Simulation summary

## TaGeSb (P4/nmm, No. 129)
r2SCAN results
bulk modulus: 137 GPa

## ZnBeScAlO5 (Pbam)
r2SCAN results
bulk modulus: 189 GPa